Computed values

Task: estimate the r2SCAN+U result for magnesium iron oxide (MgFe5O9) (space group P21/c).
Answer: formation enthalpy -1.79 eV per atom

Task: estimate the r²SCAN result for AsP4Y (space group P21/m).
Answer: formation enthalpy -0.63 eV per atom

Task: estimate the r2SCAN+rVV10 result for intermetallic Mg2IrGa (space group P63/mmc).
Answer: formation enthalpy -0.48 eV per atom

Task: estimate the r²SCAN result for SrLaAlTiO6 (space group R3).
Answer: volume 11.4 Å3/atom

Q: What does r²SCAN give for a (131) slab of strontium rhodium germanide (SrRhGe3) (space group Cmmm)?
A: The non-dissociative H2 adsorption energy with the r2SCAN functional is -0.46 eV.

Task: estimate the r²SCAN result for neodymium iridate (space group Cmc21).
Answer: volume 12.8 Å3/atom

Task: estimate the r2SCAN+rVV10 result for hafnium titanium oxide (HfTi3O8) (space group P-1).
Answer: formation enthalpy -3.46 eV per atom

Q: What does band alignment in G0W0 (on r2SCAN's bands) give for the (210) surface of GeO2 (space group Pbca)?
A: The E_vac − E_VBM at the G0W0 level is 9.82 eV and the depth of the G0W0 conduction band minimum below the vacuum level at the most stable surface is 4.89 eV.

Task: estimate the r²SCAN result for FeAl3Sb4 (space group P-4m2).
Answer: net spin moment 0.00 Bohr magnetons per atom

Q: What does r²SCAN give for As3Dy7Se6 (space group P-31m) (elements: metals) (remark: another defect is cheaper)?
A: The formation energy of the most stable exchange antisite pair is 10.87 eV.

Task: estimate the r²SCAN result for silver ruthenium oxide (Ag2Ru2O7) (space group Imma).
Answer: volume 11.7 Å3/atom

Task: estimate the r²SCAN result for a (112) slab of ruthenium titanium antimonide (Ru2TiSb) (space group I4/mmm).
Answer: surface formation energy 1.31 J m-2

Task: estimate the r²SCAN result for a (01-11) slab of Li4S2Si2Sr (space group P-3m1).
Answer: surface formation energy 0.55 J m-2

Task: estimate the r²SCAN result for intermetallic ScMgTi2Al3 (space group P-6m2).
Answer: density ρ 3.23 g/cm^3, cohesive energy 3.96 eV per atom and total DOS at the Fermi energy 0.649 per eV per atom

Task: estimate the HSE06 result for Cl2CuHg2P (space group Fdd2).
Answer: net spin moment 0.00 Bohr magnetons per atom

Q: What does HSE06 give for zinc vanadium oxide (ZnVO3) (space group P-1)?
A: The formation enthalpy is -2.17 eV per atom.

Task: estimate the r2SCAN+rVV10 result for the (0001) surface of CaMg2N2 (space group P-3m1).
Answer: surface formation energy 1.08 J m-2

Task: estimate the r2SCAN+rVV10 result for AlBe3Cu3SiTe8 (space group P-4).
Answer: density ρ 5.44 g/cm^3, formation energy with respect to competing phases 17 meV per atom and cohesive energy 3.59 eV per atom

Task: estimate the r²SCAN result for Ta2O5 (space group C2/c).
Answer: bulk elastic modulus 141 GPa

Task: estimate the r2SCAN+rVV10 result for magnesium mercury beryllium telluride (Mg3HgBe4Te8) (space group P-4).
Answer: formation enthalpy -0.60 eV per atom

Q: What does r2SCAN+U give for β-nickel(II) oxalate?
A: The net spin moment is 0.00 Bohr magnetons per atom.

Q: What does r²SCAN give for a dilute Pt solute in WMo (space group Cmmm)?
A: The Pt solution enthalpy is 0.61 eV, the enthalpy of solution of Pt at saturation is 1.31 eV, the misfit volume of Pt is -0.3 Å3 and the Pt–vacancy binding energy is 0.64 eV.

Task: estimate the r²SCAN result for Ir (space group C2/m).
Answer: formation enthalpy 0.08 eV per atom

Q: What does r2SCAN+rVV10 give for selenium disulfide (space group C2)?
A: The density ρ is 3.12 g/cm^3, the formation energy with respect to competing phases is 49 meV per atom and the cohesive energy is 2.90 eV per atom.